First-principles data

tetragonal Al3Ru2 (space group I4/mmm), He diffusing interstitially, highest saddle point for diffusion in the (001) plane, He coordinated by 2 Al
functional: DFT-r2SCAN
Bader charge of He: -0.23 e
Bader volume of He: 4.2 Å³

cubic BAs (space group F-43m), under negative hydrostatic pressure
functional: DFT-r2SCAN
stiffness of the softest long-wavelength acoustic wave (at 12% mean linear strain): 51.4 GPa